Calculations on the N-vacancy pair (Nᵢ–V(Zr)) in cubic AlZr₃ in Pm3̄m with PBEsol + defect scattering theory (remark: not checked against measurements) yield a dilute-limit defect resistivity per at.% of 48.8 μΩ cm per at.%.

Calculations on an added Al atom in Al3Li in Pm-3m (having taken the site of one Li, which it pushed off) with PBEsol + defect scattering theory (remark: not checked against measurements; less reliable, as a host atom has left its site) yield a dilute-limit defect resistivity per at.% of 4.13 μΩ cm per at.%.

With r2SCAN + defect scattering theory, we obtain for the F-vacancy pair (Fᵢ–V(Zr)) in tetragonal Al₃Zr (zirconium trialuminide) in I4/mmm (Al3Zr-type structure) (remark: not checked against measurements) an orientationally averaged specific residual resistivity (dilute limit) of 61.5 μΩ cm per at.%, a Δρ_0,a/c in the dilute limit of 46.0 μΩ cm per at.% and a specific residual resistivity along the c axis (dilute limit) of 92.6 μΩ cm per at.%.

With PBEsol + defect scattering theory, we obtain for the N-vacancy pair (Nᵢ–V(Al)) in cubic LaAl₂ in Fd3̄m (remark: not checked against measurements) a dilute-limit defect resistivity per at.% of 43.7 μΩ cm per at.%.

With LAK + defect scattering theory, we obtain for interstitial Ru next to a vacancy of Al in Ni2Al3 in P-3m1 (vacancy on the 2d Al site, in a hole beside the vacant site) (remark: not checked against measurements) an orientationally averaged specific residual resistivity (dilute limit) of 27.9 μΩ cm per at.%.

With RPBE + defect scattering theory, we obtain for interstitial C next to a vacancy of Al in Al3V in I4/mmm (vacancy on the 2b Al site, D022 structure) (remark: not checked against measurements; only the initial slope, as a whole at.% may add far less) an orientationally averaged specific residual resistivity (dilute limit) of 71.4 μΩ cm per at.%.

Calculations on the C-vacancy pair (Cᵢ–V(Ni)) in orthorhombic Ni₂Si (dinickel silicide) in Pnma (4c-site Ni vacancy, first neighbor Si at 2.32 Å) with r2SCAN + defect scattering theory (remark: not checked against measurements) yield an orientationally averaged specific residual resistivity (dilute limit) of 24.6 μΩ cm per at.%, a Δρ_0,a/c in the dilute limit of 23.9 μΩ cm per at.%, a dρ_0,b/dc (c → 0) of 23.2 μΩ cm per at.% and a specific residual resistivity along the c axis (dilute limit) of 26.7 μΩ cm per at.%.

Calculations on interstitial O next to a vacancy of Al in Zr4Al3 in P6/mmm with PBEsol + defect scattering theory (remark: not checked against measurements) yield an orientationally averaged specific residual resistivity (dilute limit) of 32.3 μΩ cm per at.%.